## Ge₈SSe₅Te₂ [Pm], P-for-Te substitution (site 2 of 2), 1-in-4 replacement
SCAN results
remark: doubtful: it includes the strain energy of another functional's geometry
ΔE_sub: 0.93 eV

## TaCoNiSi₃ [R3m], As-for-Si substitution (next to 3 Co and 1 Ni), 1-in-12 replacement
PBEsol results
ΔE_sub: 0.80 eV

## ordered Cs₀.₂Rb₀.₈I [R3̄m], Ba-for-Rb substitution (site 2 of 2), 1-in-12 replacement
PET-OMat-S+D3(BJ) (machine-learned potential) results
ΔE_sub: 0.26 eV

## BaInAuGe₂ [I4mm], Ga-for-Ge substitution, 1-in-10 replacement
PBEsol results
ΔE_sub: -0.05 eV

## Pd₂Sb [Cc], As-for-Sb substitution (9-fold site), 1-in-12 replacement
MACE-MPA-0 (machine-learned potential) results
ΔE_sub: 0.28 eV

## Ga₆NP₂As₃ [Pm], Zn-for-Ga substitution (site 6 of 6), 1-in-12 replacement
PBEsol results
ΔE_sub: 0.72 eV

## Ag₂CuPSe₄ [I4̄], Ge-for-P substitution, 1-in-5 replacement
PBEsol results
ΔE_sub: -0.55 eV

## Zr3TiWSi3 [P-6c2], Hf substituting for Zr, 1 in 12
PET-MAD-S 1.6 (machine-learned potential) results
ΔE_sub: 0.07 eV

## Zr₃O [P6₃22], Se-for-O substitution, 1-in-6 replacement
SevenNet-0 (machine-learned potential) results
ΔE_sub: 4.22 eV

## Cu₃AsS₄ [P4̄3m], Cd-for-As substitution, 1-in-4 replacement
PET-OMAD-S (machine-learned potential) results
ΔE_sub: -0.51 eV

## LiAlTe2 [I-42d], Ga substituting for Al, 1 in 16
r²SCAN results
ΔE_sub: 0.46 eV

## Y2RhSi3 [P63/mmc], Ca substituting for Y (next to 12 Si), 1 in 8
PET-MAD-S 1.6 (machine-learned potential) results
ΔE_sub: 0.96 eV

## Mg₂AuIn [P4/mmm], Ca-for-Mg substitution, 1-in-16 replacement
optB88-vdW results
remark: doubtful: it includes the strain energy of another functional's geometry
ΔE_sub: -0.69 eV

## MnGaGe [P4/nmm], vanadium-for-Mn substitution, 1-in-8 replacement
PET-OMat-S (machine-learned potential) results
ΔE_sub: 0.04 eV

## CaMg2Co9 [C2/m], Ag substituting for Mg, 1 in 6
PBEsol results
ΔE_sub: 0.77 eV

## Li₂NiCuO₄ [P2/m], Ag-for-Ni substitution, 1-in-4 replacement
PBEsol results
ΔE_sub: 3.20 eV

## Ru2NiB2 [P4/mbm], Pt substituting for Ni, 1 in 8
r²SCAN results
ΔE_sub: 0.94 eV

## Ca₂PdIn [P4/mmm], Hg-for-In substitution, 1-in-8 replacement
SevenNet-0 (machine-learned potential) results
ΔE_sub: -0.15 eV

## A15 Mo₃Al [Pm3̄n], Pb-for-Al substitution, 1-in-8 replacement
r²SCAN results
ΔE_sub: 2.72 eV

## MnP-type PtSi, Re-for-Pt substitution, 1-in-16 replacement
BEEF-vdW results
ΔE_sub: 0.54 eV

## Hf₂CoGe₂ [Cmmm], Ni-for-Co substitution, 1-in-6 replacement
PET-OMat-S (machine-learned potential) results
ΔE_sub: -0.08 eV

## modified spinel Zn₂SiO₄, Co-for-Zn substitution (site 2 of 3), 1-in-8 replacement
LDA results
remark: doubtful: it includes the strain energy of another functional's geometry
ΔE_sub: 2.25 eV

## TiW₇ [Im3̄m], Mg-for-Ti substitution, 1-in-4 replacement
PET-OMAD-S (machine-learned potential) results
ΔE_sub: 2.39 eV

## SrAg₆Sn₂ [P4/mmm], Pd-for-Ag substitution (14-fold site), 1-in-24 replacement
PBEsol results
ΔE_sub: -0.36 eV